{"formula": "C6H10O6", "sg": "C2", "case": "6 GPa", "xc": "r²SCAN+D4", "remark": "doubtful", "electron effective mass [m_e]": 5.30}
{"formula": "ZnS", "sg": "P63mc", "case": "5 GPa", "xc": "r²SCAN", "electron effective mass [m_e]": 0.20, "experiment": "ZnS (phase not stated) at ambient pressure: electron mass 0.28 m_e (at Γ)"}
{"formula": "CdPb3Zn4Se8", "sg": "P3m1", "xc": "GGA-PBEsol", "remark": "doubtful: the gap is so narrow that the bands may be inverted", "electron effective mass [m_e]": 0.81}
{"formula": "In3ScO6", "sg": "R-3", "case": "on the lattice of Y3ScO6", "xc": "GGA-PBEsol", "electron effective mass [m_e]": 0.22}
{"formula": "In3Ga5Se5S3", "sg": "P3m1", "case": "+1.5% equibiaxial strain in (0001)", "xc": "rev-vdW-DF2", "electron effective mass [m_e]": 0.09}
{"formula": "HgZn3SSe3", "sg": "Cm", "xc": "GGA-PBEsol", "electron effective mass [m_e]": 0.06}
{"formula": "borazine (BNH2)", "case": "0.5 GPa", "xc": "HSE06+D3(BJ)", "electron effective mass [m_e]": 1.63}
{"formula": "gamma-MgH2", "sg": "Pbcn", "case": "+0.8% uniaxial strain along [010]", "xc": "HSE", "electron effective mass [m_e]": 0.51}
{"formula": "SrCaPd2O6", "sg": "Amm2", "xc": "r²SCAN", "electron effective mass [m_e]": 1.17}
{"formula": "BaSiF6", "sg": "R-3", "case": "on the lattice of SrSiF6", "xc": "r²SCAN", "electron effective mass [m_e]": 0.58}
{"formula": "CdTe2O5", "sg": "C2/c", "xc": "DFT-LDA", "electron effective mass [m_e]": 0.38}
{"formula": "C3H9ClSi", "sg": "P21/m", "case": "shear strain of +3.6% between the [001] and [010] directions", "xc": "MGGAC", "electron effective mass [m_e]": 0.55}
{"formula": "NaSbO3", "sg": "Cmcm", "case": "-1% [010] uniaxial strain", "xc": "LAK", "electron effective mass [m_e]": 0.42}
{"formula": "Ge2CdS2Te", "sg": "P-3m1", "xc": "GGA-PBEsol", "electron effective mass [m_e]": 0.16}
{"formula": "Cu2CdSiSe2Te2", "sg": "Fmm2", "xc": "r²SCAN", "electron effective mass [m_e]": 0.10}
{"formula": "COSe", "sg": "R3m", "case": "(10-10)-plane biaxial strain: +4.5%, cell clamped out of plane", "xc": "GLLB-SC", "remark": "doubtful", "electron effective mass [m_e]": 3.91}
{"formula": "Al2ClBr5", "sg": "Pm", "xc": "r²SCAN+D3(BJ)", "electron effective mass [m_e]": 0.45}
{"formula": "Ti3Ni3PtAs4", "sg": "Cm", "xc": "GGA-PBEsol", "electron effective mass [m_e]": 1.40}
{"formula": "TiSiC2", "sg": "P63mc", "case": "on the lattice of HfSiC2", "xc": "DFT-LDA", "electron effective mass [m_e]": 0.77}
{"formula": "BaGa2Al2O7", "sg": "R32", "xc": "N12", "electron effective mass [m_e]": 0.49}
{"formula": "BaGa2Se4", "sg": "Cccm", "xc": "r²SCAN", "electron effective mass [m_e]": 0.38}
{"formula": "NaSrHgBi", "sg": "F-43m", "case": "-4.5% equibiaxial strain in (001)", "xc": "r²SCAN", "electron effective mass [m_e]": 0.27}
{"formula": "BaSeCl", "sg": "Immm", "xc": "r²SCAN", "electron effective mass [m_e]": 0.40}
{"formula": "Cs2InBiI6", "sg": "R3", "xc": "GGA-PBEsol", "electron effective mass [m_e]": 0.11}
{"formula": "SrMnSeO6", "sg": "P312", "xc": "r²SCAN", "electron effective mass [m_e]": 0.88}
{"formula": "Pb2SnTiO6", "sg": "Fm-3m", "xc": "r²SCAN+rVV10", "electron effective mass [m_e]": 0.29}
{"formula": "Mg3Cd2HgSe6", "sg": "P3m1", "case": "at 2 GPa", "xc": "DFT-LDA", "electron effective mass [m_e]": 0.10}
{"formula": "RaSrSTe", "sg": "R3m", "xc": "DFT-LDA", "electron effective mass [m_e]": 0.41}
{"formula": "CdZn4O5", "sg": "Immm", "xc": "GGA-PBEsol", "electron effective mass [m_e]": 0.15}
{"formula": "BAl3P3As", "sg": "P3m1", "xc": "mBEEF", "electron effective mass [m_e]": 0.23}
{"formula": "C5H4N2O2", "sg": "P21/m", "xc": "optB88-vdW", "remark": "doubtful", "electron effective mass [m_e]": 3.24}
{"formula": "InS", "sg": "Pnnm", "case": "+1.5% [001] uniaxial strain", "xc": "HSE", "electron effective mass [m_e]": 0.47, "experiment": "unstrained InS (orthorhombic, Pnnm): electron mass 0.4 m_e"}